Simulation summary

| compound | space group | functional | remark | formation enthalpy [eV atom⁻¹] |
|---|---|---|---|---|
| HfCo2P2 | P-3m1 | HSE | doubtful: it includes the strain energy of another functional's geometry | -0.71 |
| CaNiAl3O7 | Cmme, No. 67 | PBE+U | - | -2.72 |
| Ba2CuF6 | I4/mmm | r²SCAN | - | -3.44 |
| YSbSe3 | Cc, No. 9 | GGA-PBEsol | - | -0.97 |